Computed values

Crystal, Symmetry, System, Theory, Remark, "Equilibrium vacancy-mechanism diffusion activation energy Q, measured from its lowest-energy site [eV]"
W, Pm-3n, Ge impurity, r²SCAN, this method missed its lab check on differences between solutes, 6.28
Ir, Fm-3m, Y impurity, r²SCAN, this method missed its lab check on differences between solutes, 3.69
Ag, Fm-3m, dissolved Hf, r²SCAN, this method missed its lab check on differences between solutes, 1.75
Ta, Im-3m, Hf impurity, r²SCAN, this method missed its lab check on differences between solutes, 3.53